Simulation summary

compound & space group & case & method & remark & result \\
\hline
RhNi$_2$Zn$_3$ & No. 123 & Au-for-Ni substitution (AuNi), 1 in 8 & hybrid DFT (HSE06) & - & mean density of states in a window of roughly ±0.4 eV centred on E$_F$ 0.245 states/eV per atom \\
Ca$_3$IrSn$_3$ & No. 12 & - & DFT (PBEsol) & - & mean atomic volume 26.0 Å³/atom \\
MnCo$_3$Ga$_2$ & No. 164 & neutral Co vacancy (VCo) (next to 5 Ga and 3 Mn), 36-atom cell & PBEsol+DMFT & - & long-time d-shell moment in the paramagnet (maximum over sites) 3.423 μ_B; largest equal-time local magnetic moment of any d shell 3.610 μ_B \\
Ca$_2$IrZn$_6$(0001) slab & No. 164 & 17.9 Å film & optPBE-vdW & doubtful: it includes the strain energy of another functional's geometry & E$_{surf}$ 0.91 J/m^2 \\
BeCdSn$_2$As$_4$ & No. 82 & Bi-for-Sn substitution (BiSn) (site 2 of 2), 1 in 8 & DFT (PBEsol) & - & substitution energy E$_{sub}$ 1.17 eV \\
Ti2ZnSn & I4/mmm & (100) surface, 4.0 Å film & hybrid DFT (HSE06) & - & mean density of states in a window of roughly ±0.2 eV centred on E$_F$ 0.798 states/eV per atom \\
YSc$_2$N$_3$(100) slab & No. 129 & 9.8 Å film & DFT (r2SCAN) & - & IP 3.14 eV \\
Hf4AlP & I422 & (100) surface, 6.5 Å film & MS1 & - & mean density of states in a window of roughly ±0.2 eV centred on E$_F$ 0.685 states/eV per atom \\
ordered Al$_{0.5}$Ga$_{0.5}$SbO$_4$ & No. 3 & - & DFT (r2SCAN) & - & calculated energy band gap 2.42 eV \\
TeSeF & P-1 & - & SCAN+rVV10 & - & mean atomic volume 21.8 Å³/atom \\
BaZnIn$_4$ & No. 63 & - & DFT (PBEsol) & - & G$_{VRH}$ 18.81 GPa; VRH-averaged elastic modulus E 49.28 GPa; isotropic Poisson ratio (VRH) 0.310; aggregate compressional wave velocity V$_P$ 3.114 km/s; transverse sound velocity v$_t$ of the polycrystalline aggregate 1.635 km/s; elastic Debye temperature θ$_D$ 183.7 K \\
Ta2VC2 & R-3m & - & DFT (r2SCAN) & - & mean density of states in a window of roughly ±0.2 eV centred on E$_F$ 0.371 states/eV per atom \\